SrY2NiO5 (P2_12_12_1) by r²SCAN+U → density 5.64 g/cm³, energy above competing phases 36 meV/atom